DFT results

According to DFT-PBEsol, neutral Sn_i in Sn8Si7C in #8 (48-atom cell, from the pure elements) (remark: doubtful) has an E_form of 0.94 eV. At the r²SCAN+SOC level, neutral v_As (site 2 of 3) in GaAlAsSb in #1 (36-atom cell, from the pure elements) (remark: doubtful: it includes the strain energy of another functional's geometry) shows an E_form of 4.03 eV. According to r²SCAN+SOC, neutral v_Pt (site 2 of 2) in Ti2MnPt2CuAl2 in #115 (32-atom cell, from the pure elements) has an E_form of 3.04 eV. At the DFT-r2SCAN level, neutral v_Ag in Sc2IrAg in #225 (32-atom cell, from the pure elements) shows an E_form of 0.36 eV. At the DFT-r2SCAN level, neutral Sc_Zr (next to 12 Zn and 4 Zr) in ScZr3Zn8 in #156 (36-atom cell, from the pure elements) shows an E_form of -0.06 eV. At the DFT-r2SCAN level, a neutral Mn-on-Pt antisite (next to 1 Fe, 3 Mn and 8 Ni) in Mn3FePt2Ni6 in Pmm2 (24-atom cell, from the pure elements) shows an E_form of 0.51 eV. At the DFT-r2SCAN level, neutral v_Mo (site 3 of 5) in WMo14Al in #123 (32-atom cell, from the pure elements) shows an E_form of 3.74 eV. According to DFT-HSE06, neutral v_Ca in CaTi2Ir3 in #123 (54-atom cell, from the pure elements) (remark: doubtful: it includes the strain energy of another functional's geometry) has an E_form of 2.18 eV.